DFT results

rhombohedral Ga4HgSb4Te [R3m], +2% uniaxial strain along [11-20] by DFT-HSE06 -> calculated energy gap 0.38 eV
monoclinic AgSrO2 [C2/m] by DFT-HSE06 -> calculated energy gap 1.54 eV
Mg2C [Fm-3m], +3% biaxial strain in the (001) plane by DFT-r2SCAN -> calculated energy gap 0.96 eV
rhombohedral ZnZrF6 (zinc hexafluorozirconate) [R-3] by DD-r2SCANH+SOC -> calculated energy gap 12.25 eV
IrWO4 [I41md] by AM05 -> calculated energy gap 0.00 eV
Ca2MgO3 [P-3m1] by DFT-r2SCAN -> calculated energy gap 4.60 eV
tetragonal calcium tungstate by rev-vdW-DF2 -> calculated energy gap 4.09 eV
monoclinic Ag3As11 [Cm], -2% biaxial strain in the (001) plane by DFT-HSE06 -> calculated energy gap 0.82 eV
tetragonal Ba2GeO4 (barium orthogermanate) [I4/mmm], +2% uniaxial strain along [001] by DFT-r2SCAN -> calculated energy gap 3.06 eV
monoclinic ordered Lu2Hf0.5Zr0.5N3 [C2/m] by r2SCAN+SOC -> calculated energy gap 0.00 eV
wurtzite indium antimonide, +4.5% shear strain between [0001] and [1-100] by DFT-HSE06 (remark: doubtful: the gap is so narrow that the bands may be crossed or inverted) -> calculated energy gap 0.12 eV; vs expt.: unstrained InSb (sphalerite, F-43m): band gap 0.18 eV (at Γ)
monoclinic AuNi4 [C2/m] by PBEsol+DMFT -> calculated energy gap 0.00 eV
Ca2FeO3 [P-3m1] by ωB97X -> calculated energy gap 8.63 eV
rhombohedral Al5In2As6Sb [R3m], -2.25% biaxial strain in the (0001) plane by sX-LDA -> calculated energy gap 0.00 eV
rhombohedral InB4NAs4 [R3m] by vdW-DF -> calculated energy gap 0.49 eV
trigonal Al3NPAs [P3m1] by CAM-B3LYP -> calculated energy gap 3.06 eV